Computed values

| Crystal | Space group | Case | Functional | Remark | Formation enthalpy [eV] |
|---|---|---|---|---|---|
| BaMnIrAs2 | I-4m2 | neutral Ba vacancy, 25-atom cell, from the pure elements | PBEsol | not the ground state | 2.45 |
| ordered TaWS$_{1.5}$Se$_{2.5}$ | P3m1 | neutral S vacancy (site 2 of 3), 36-site supercell, all Δμ = 0 relative to the elemental phases | rVV10 | - | 3.70 |
| calcium yttrium selenide (CaY$_{6}$Se$_{8}$) | Fm$\bar{3}$m | neutral interstitial B, 60-site supercell, all Δμ = 0 relative to the elemental phases | SG4 | doubtful: it includes the strain energy of another functional's geometry | 2.16 |
| indium bismuth telluride (In$_{4}$BiTe$_{3}$) | I4/mmm | neutral In vacancy (next to 1 Bi and 5 Te), 32-site supercell, all Δμ = 0 relative to the elemental phases | r²SCAN+SOC | doubtful: it includes the strain energy of another functional's geometry | 0.53 |